Computed values

| Formula | Space group | System | Method | Remark | Result |
|---|---|---|---|---|---|
| CuAsSe2 | #62 | manganese at the copper position, Mn doping level: 6.25% | r²SCAN+rVV10 | doubtful: the moment doesn't fit the electron count, so bands are partly filled on this k-mesh | total magnetic moment per cell 5 Bohr magnetons; largest atomic spin magnetic moment 4.292 Bohr magnetons |
| TaOCl2Br | #12 | neutral oxygen vacancy, 30-atom simulation cell | r²SCAN+D3(BJ) | - | total magnetic moment per cell 2 Bohr magnetons; largest atomic spin magnetic moment 0.263 Bohr magnetons |
| GaAuS2 | #9 | tin at the gallium position, site fraction 1/8 | r²SCAN+D3(BJ)-ATM | - | total magnetic moment per cell 1 Bohr magnetons; largest atomic spin magnetic moment 0.175 Bohr magnetons |
| Mg2GeO4 | #141 | titanium at the magnesium position, site fraction 1/8 | BLYP | doubtful: the moment doesn't fit the electron count, so bands are partly filled on this k-mesh | total magnetic moment per cell 1.209 Bohr magnetons; largest atomic spin magnetic moment 1.025 Bohr magnetons |
| MoCa3O6 | #148 | vanadium at the molybdenum position (site 2 of 2), site fraction 1/4 | PBEsol | - | total magnetic moment per cell 1 Bohr magnetons; largest atomic spin magnetic moment 0.138 Bohr magnetons |
| Al2O3 | #60 | vanadium at the aluminum position, V doping level: 6.25% | PBEsol | - | total magnetic moment per cell 2 Bohr magnetons; largest atomic spin magnetic moment 1.545 Bohr magnetons |
| BiTl2NaI6 | #146 | selenium at the iodine position (site 1 of 2), site fraction 1/18 | PBEsol | - | total magnetic moment per cell 1 Bohr magnetons; largest atomic spin magnetic moment 0.262 Bohr magnetons |
| HgPbK2Cl6 | #146 | barium at the potassium position (site 2 of 2), site fraction 1/6 | LDA | - | total magnetic moment per cell 0.960 Bohr magnetons; largest atomic spin magnetic moment 0.404 Bohr magnetons |
| tetragonal TiSrO3 | - | iridium at the titanium position, site fraction 1/8 | TM | - | total magnetic moment per cell 1 Bohr magnetons; largest atomic spin magnetic moment 0.588 Bohr magnetons |
| In3Sc4YN8 | #6 | neutral nitrogen vacancy (site 2 of 8), 32-atom simulation cell | PBEsol | doubtful: the moment doesn't fit the electron count, so bands are partly filled on this k-mesh | total magnetic moment per cell 0.501 Bohr magnetons; largest atomic spin magnetic moment 0.045 Bohr magnetons |
| ZnCd3S2Te2 | #156 | neutral cadmium vacancy (site 3 of 3), 32-atom simulation cell | r²SCAN+rVV10 | doubtful | total magnetic moment per cell 0.221 Bohr magnetons; largest atomic spin magnetic moment 0.052 Bohr magnetons |
| Tl2RbCsI4 | #10 | strontium at the cesium position, site fraction 1/4 | BEEF-vdW | doubtful: the moment doesn't fit the electron count, so bands are partly filled on this k-mesh | total magnetic moment per cell 0.667 Bohr magnetons; largest atomic spin magnetic moment 0.096 Bohr magnetons |
| Fe2P2O7 | #12 | silicon at the phosphorus position, site fraction 1/6 | PBEsol | - | total magnetic moment per cell 25 Bohr magnetons; largest atomic spin magnetic moment 3.581 Bohr magnetons |
| HfV2O7 | Pa-3 | C substituting for O (next to 2 V), 1 in 28 | r2SCAN | - | total magnetic moment per cell 2 Bohr magnetons |
| InGa6AlN8 | P3m1 | neutral N interstitial, 48-atom cell | r²SCAN+D3(BJ)-ATM | - | total magnetic moment per cell 1 Bohr magnetons; largest atomic spin magnetic moment 0.317 Bohr magnetons |
| PtSn3S3Se5 | #156 | bismuth at the platinum position, site fraction 1/4 | r2SCAN | doubtful: the moment doesn't fit the electron count, so bands are partly filled on this k-mesh | total magnetic moment per cell 0.778 Bohr magnetons; largest atomic spin magnetic moment 0.098 Bohr magnetons |
| TiGe3O8 | #10 | neutral germanium vacancy (site 2 of 2), 48-atom simulation cell | AM05 | - | total magnetic moment per cell 3.926 Bohr magnetons; largest atomic spin magnetic moment 0.541 Bohr magnetons |
| K2CdAsH | P21/m | Ga substituting for Cd, 1 in 8 | r2SCAN | doubtful | total magnetic moment per cell 0.169 Bohr magnetons; largest atomic spin magnetic moment 0.007 Bohr magnetons |
| TiK2Br4I2 | #12 | niobium at the titanium position, site fraction 1/4 | PBEsol | - | total magnetic moment per cell 1 Bohr magnetons; largest atomic spin magnetic moment 0.526 Bohr magnetons |
| KCrS2O8 | P-3 | Cl substituting for O (4-fold site), 1 in 24 | r2SCAN | - | total magnetic moment per cell 10 Bohr magnetons; largest atomic spin magnetic moment 2.594 Bohr magnetons |
| InZnCsCl6 | #149 | neutral chlorine vacancy, 27-atom simulation cell | mBEEF | - | total magnetic moment per cell 1 Bohr magnetons; largest atomic spin magnetic moment 0.434 Bohr magnetons |
| n = 2 Ruddlesden–Popper Ti2Sr3O7 | - | scandium at the titanium position, site fraction 1/8 | r²SCAN+rVV10 | doubtful: the moment doesn't fit the electron count, so bands are partly filled on this k-mesh | total magnetic moment per cell 0.778 Bohr magnetons; largest atomic spin magnetic moment 0.096 Bohr magnetons |
| GaAl7N8 | Fmm2 | neutral Al vacancy (site 2 of 4), 48-atom cell | AM05 | doubtful: the moment doesn't fit the electron count, so bands are partly filled on this k-mesh | total magnetic moment per cell 1.403 Bohr magnetons; largest atomic spin magnetic moment 0.218 Bohr magnetons |
| Nb2AlScO8 | #8 | neutral oxygen vacancy (site 3 of 8), 36-atom simulation cell | optB88-vdW | - | total magnetic moment per cell 1.999 Bohr magnetons; largest atomic spin magnetic moment 1.098 Bohr magnetons |